{"compound": "H2O* + Cl* -> HCl* + OH* step on the Si-terminated tetragonal WSi2(112) slab", "method": "harmonic transition-state theory on rev-vdW-DF2", "remark": "this method missed its lab check on barriers", "log10 of the backward rate constant in s⁻¹ (300 °C, per site at unit coverages)": 12.0}
{"compound": "reaction Ti(cyclo[CCHCHCHCH])* → Ti* + cyclo[CCHCHCHCH]* on Si-terminated C54-TiSi2(111)", "method": "harmonic transition-state theory on rev-vdW-DF2", "remark": "this method missed its lab check on barriers; the surface itself rearranges", "log10 of the backward rate constant in s⁻¹ (300 °C, per site at unit coverages)": 6.2}
{"compound": "elementary step TiBr4* + AlCl3* → AlBrCl3* + TiBr3* on the Al-terminated (110) surface of γ-TiAl", "method": "harmonic transition-state theory on RPBE//rev-vdW-DF2", "remark": "may include the slab's own magnetism; close to its periodic image, so may depend on the cell's size; further bonds break past the saddle", "log10 of the backward rate constant in s⁻¹ (300 °C, per site at unit coverages)": 6.8}
{"compound": "the reaction HI* → H* + I* on Sc/Si-terminated ScSi(010) (axes c < a < b)", "method": "harmonic transition-state theory on RPBE//rev-vdW-DF2", "remark": "the program warned about an electronic state; the saddle is mainly another motion than the bond's breaking", "log10 of the backward rate constant in s⁻¹ (300 °C, per site at unit coverages)": -9.5}
{"compound": "dissociation of SiH2N(C(CH3)(NCH3))(CH3)* into SiHN(C(CH3)(NCH3))(CH3)* and H* on Ru(0001)", "method": "harmonic transition-state theory on r2SCAN+rVV10//rev-vdW-DF2", "remark": "the same calculation in rev-vdW-DF2 missed its lab check on barriers", "log10 of the backward rate constant in s⁻¹ (300 °C, per site at unit coverages)": 11.7}
{"compound": "CCCC(ads) → 2 C2(ads) on Al3Ta(110) with Al termination", "method": "harmonic transition-state theory on optB88-vdW//rev-vdW-DF2", "remark": "the same calculation in rev-vdW-DF2 missed its lab check on barriers; a lower minimum than the products' lies just after the saddle", "log10 of the backward rate constant in s⁻¹ (300 °C, per site at unit coverages)": 9.9}
{"compound": "the reaction Zn(C2H5)* + IrCl3* → Zn(C2H5)Cl* + IrCl2* on Ir(111)", "method": "harmonic transition-state theory on RPBE//rev-vdW-DF2", "remark": "a bond is so stretched that an adsorbate may be little more than its pieces", "log10 of the backward rate constant in s⁻¹ (300 °C, per site at unit coverages)": 2.0}
{"compound": "reaction H2* + Br* → HBr* + H* on Si-terminated hexagonal MoSi2(10-11)", "method": "harmonic transition-state theory on optB88-vdW//rev-vdW-DF2", "remark": "the same calculation in rev-vdW-DF2 missed its lab check on barriers; DFT didn't follow the whole path", "log10 of the backward rate constant in s⁻¹ (300 °C, per site at unit coverages)": 8.4}
{"compound": "reaction Co(tmeda)(C2H5)Cl* → Co(tmeda)(C2H4)Cl* + H* on Al/Co-terminated CoAl(110)", "system": "tmeda: tetramethylethylenediamine", "method": "harmonic transition-state theory on r2SCAN+rVV10//rev-vdW-DF2", "remark": "the same calculation in rev-vdW-DF2 missed its lab check on barriers; the energy of spin polarization is rev-vdW-DF2's; a pose with a barely broken bond is lower; the program warned about an electronic state; the slab's lower magnetic state isn't used", "log10 of the backward rate constant in s⁻¹ (300 °C, per site at unit coverages)": 1.2}
{"compound": "reaction Ru(tmm)(CO)3* → Ru(tmm)(CO)2* + CO* on Al-terminated RuAl(100)", "system": "tmm: trimethylenemethane", "method": "harmonic transition-state theory on RPBE//rev-vdW-DF2", "remark": "a bond is so stretched that an adsorbate may be little more than its pieces; DFT didn't follow the whole path", "log10 of the backward rate constant in s⁻¹ (300 °C, per site at unit coverages)": -8.9}
{"compound": "the reaction SiC* → C* + Si* on Si-terminated TaSi2(10-12)", "method": "harmonic transition-state theory on RPBE//rev-vdW-DF2", "remark": "the surface itself rearranges; the saddle has no imaginary mode on a rigid slab", "log10 of the backward rate constant in s⁻¹ (300 °C, per site at unit coverages)": 10.3}
{"compound": "Langmuir–Hinshelwood reaction between NH3* and I* giving NH2* and HI* on Mo/N-terminated beta-Mo2N(001)", "method": "harmonic transition-state theory on RPBE//rev-vdW-DF2", "log10 of the backward rate constant in s⁻¹ (300 °C, per site at unit coverages)": 11.8}